1. SrSeBr [Cmce]: r²SCAN+rVV10 absorptive part of the interband relative permittivity at 0.5 eV 0.04, absorptive part of the interband relative permittivity at 0.75 eV 0.26, absorptive part of the interband relative permittivity at 1 eV 1.3, absorptive part of the interband relative permittivity at 1.25 eV 1.0, absorptive part of the interband relative permittivity at 1.5 eV 0.66, absorptive part of the interband relative permittivity at 2 eV 0.32
2. Ba₆Au₃N₂ [I4/mmm]: r2SCAN absorptive part of the interband relative permittivity at 0.5 eV 40, absorptive part of the interband relative permittivity at 0.75 eV 10, absorptive part of the interband relative permittivity at 1 eV 10, absorptive part of the interband relative permittivity at 1.25 eV 13, absorptive part of the interband relative permittivity at 1.5 eV 8.5, absorptive part of the interband relative permittivity at 2 eV 5.0
3. sulphotsumoite (Bi₃Te₂S): r²SCAN+rVV10 absorptive part of the interband relative permittivity at 3 eV 30, absorptive part of the interband relative permittivity at 5 eV 3.3
4. Hf3Zr3IrBi2 [P-62m]: r2SCAN absorptive part of the interband relative permittivity at 3 eV 12, absorptive part of the interband relative permittivity at 5 eV 12
5. Yb₃P₂S₈ [P-3m1]: r²SCAN+rVV10 absorptive part of the interband relative permittivity at 3 eV 1.1, absorptive part of the interband relative permittivity at 5 eV 4.4
6. LaBi₂F₁₁ [Ibam]: r2SCAN absorptive part of the interband relative permittivity at 3 eV 0.66, absorptive part of the interband relative permittivity at 5 eV 1.4
7. Sc₆AlTe₂ [P-62m]: r2SCAN absorptive part of the interband relative permittivity at 3 eV 8.9, absorptive part of the interband relative permittivity at 5 eV 10
8. Sc₃Zn [Immm]: r2SCAN absorptive part of the interband relative permittivity at 0.5 eV 65, absorptive part of the interband relative permittivity at 0.75 eV 38, absorptive part of the interband relative permittivity at 1 eV 30, absorptive part of the interband relative permittivity at 1.25 eV 19, absorptive part of the interband relative permittivity at 1.5 eV 17, absorptive part of the interband relative permittivity at 2 eV 16
9. CaIn₅S₈ [F-43m]: r²SCAN+rVV10 absorptive part of the interband relative permittivity at 0.5 eV 1.7, absorptive part of the interband relative permittivity at 0.75 eV 4.2, absorptive part of the interband relative permittivity at 1 eV 0.63, absorptive part of the interband relative permittivity at 1.25 eV 0.09, absorptive part of the interband relative permittivity at 1.5 eV 0.13, absorptive part of the interband relative permittivity at 2 eV 0.02
10. MnAu₃ [I4/mmm]: r2SCAN absorptive part of the interband relative permittivity at 3 eV 11, absorptive part of the interband relative permittivity at 5 eV 6.2
11. Sr2ZnGa7 [P-4m2]: r2SCAN absorptive part of the interband relative permittivity at 0.5 eV 45, absorptive part of the interband relative permittivity at 0.75 eV 24, absorptive part of the interband relative permittivity at 1 eV 18, absorptive part of the interband relative permittivity at 1.25 eV 18, absorptive part of the interband relative permittivity at 1.5 eV 21, absorptive part of the interband relative permittivity at 2 eV 31
12. CaLa₃Pt₃ [R-3]: r2SCAN absorptive part of the interband relative permittivity at 0.5 eV 69, absorptive part of the interband relative permittivity at 0.75 eV 45, absorptive part of the interband relative permittivity at 1 eV 31, absorptive part of the interband relative permittivity at 1.25 eV 23, absorptive part of the interband relative permittivity at 1.5 eV 15, absorptive part of the interband relative permittivity at 2 eV 9.8
13. HfZrFeCu [F-43m]: r2SCAN absorptive part of the interband relative permittivity at 0.5 eV 70, absorptive part of the interband relative permittivity at 0.75 eV 35, absorptive part of the interband relative permittivity at 1 eV 31, absorptive part of the interband relative permittivity at 1.25 eV 25, absorptive part of the interband relative permittivity at 1.5 eV 21, absorptive part of the interband relative permittivity at 2 eV 16
14. AuHf₄N₂S [P-6m2]: r2SCAN absorptive part of the interband relative permittivity at 3 eV 11, absorptive part of the interband relative permittivity at 5 eV 4.7
15. HfZrPd₄In₂ [P-6m2]: r2SCAN absorptive part of the interband relative permittivity at 3 eV 16, absorptive part of the interband relative permittivity at 5 eV 9.1
16. Bi2PdO4 [I4cm]: r2SCAN absorptive part of the interband relative permittivity at 0.5 eV 0.01, absorptive part of the interband relative permittivity at 0.75 eV 0.62, absorptive part of the interband relative permittivity at 1 eV 1.2, absorptive part of the interband relative permittivity at 1.25 eV 1.6, absorptive part of the interband relative permittivity at 1.5 eV 1.8, absorptive part of the interband relative permittivity at 2 eV 1.8